Calculated properties

Compound  Space group  System  Functional  Result
ordered CdTe₀.₅Se₀.₅  R3m, #160  -  perturbation theory (r²SCAN)  AMSET input high-frequency relative permittivity 7.2
ordered GeTe₀.₅Se₀.₅  R3m, #160  -  HSE  computed band gap 0.76 eV
K₆PbSe₄(21-30) slab  P6₃mc, #186  -  r²SCAN+rVV10  specific surface energy 0.32 J m-2
MgCoF₆  R-3, #148  -  HSE  HSE06 birefringence at 193 nm 0.099; refractive index n at 193 nm from the HSE06 band structure 1.25
BiSb₂Se₃  P-3m1, #164  -  r²SCAN+rVV10  D_calc 6.63 g/cm³; E_compound − E_competing phases 15 meV/atom; E_coh 2.99 eV/atom; density of states at the Fermi energy 0.04 per eV per atom
Sb₄Te₃  R-3m, #166  -  r²SCAN+rVV10  D_calc 6.41 g/cm³; E_compound − E_competing phases 6 meV/atom; E_coh 2.76 eV/atom; density of states at the Fermi energy 0.03 per eV per atom
germanium diselenide (GeSe₂)  Fdd2, #43  -  AMSET without the carriers' screening of phonons (r²SCAN's bands fitted to HSE06's, with spin-orbit coupling)  relative contribution of polar optical phonons to hole scattering in the pure crystal at 900 K 93 %; thermoelectric power factor (PF) anisotropy ratio, best/worst axis, with hole doping optimized for the best axis (AMSET, T = 900 K) 2.0; p-type PF_max (AMSET, best axis, 900 K) 3.2 μW/(cm K²); AMSET electrical conductivity at 900 K for a hole concentration of 10¹⁹ cm⁻³ 0.00 S/cm; μ_h (p = 10¹⁹ cm⁻³, 900 K, AMSET) 0.0 cm² V⁻¹ s⁻¹
LuYO₃  P6₃/mmc, #194  -  HSE  computed smallest direct band-gap energy E_g,dir 4.81 eV
Ga4GeSb2Te  I-42m  -  HSE06+D3  atomic volume 26.6 Å³/atom
ordered Cd₀.₂Zn₀.₈Se  I-4, #82  temperature: 300  r²SCAN+rVV10  r2SCAN BTE lattice thermal conductivity along c at room temperature 8.15 W/(m·K)
Sc₄GaTe(101) slab  Pnma, #62  -  r²SCAN  specific surface energy 1.03 J m-2
CBTSe (BaCu₂SnSe₄)  Ama2, #40  -  r²SCAN+rVV10  bulk elastic modulus 44 GPa